First-principles data

Formula; System; Method; Remark; Quadrupole coupling C_Q of ¹⁷O [MHz]; Field-gradient asymmetry η
non-crystalline InGaZnO4; "O atom (bonded to 2 Ga and 1 Zn; 2.96 Å from the defect) at an O vacancy holding one H (charge +1; as H on metal; the missing O was bonded to 1 In, 1 Ga and 2 Zn; nearest metals Ga at 1.9 Å, In at 2.3 Å, Zn at 2.6 Å, Zn at 3.1 Å and In at 3.6 Å)"; DFT-r2SCAN; "such values missed their lab check; a learned potential made the glass; includes a lasting rearrangement of the glass; the sign means little, as η is near 1"; 4.12; 0.91